[ωB97X-D3(BJ)] gaseous CoCp(OH2)⁺, quartet, cation of: aqua(cyclopentadienyl)cobalt: E_ZPE = 2.967 eV
[ωB97X-D3(BJ)] gaseous Zn(allyl)2⁻, doublet, rearranged, anion of: bis(allyl)zinc: E_ZPE = 3.728 eV
[ωB97X-D3(BJ)] gaseous Ru(PF3)2⁻, doublet, anion of: bis(trifluorophosphine)ruthenium: E_ZPE = 0.531 eV
[ωB97X-D3(BJ)] gaseous In(PH3)⁺, singlet, cation of: (phosphine)indium: E_ZPE = 0.707 eV, lowest harmonic vibrational wavenumber = 158 cm^-1, highest ν_harm = 2526 cm^-1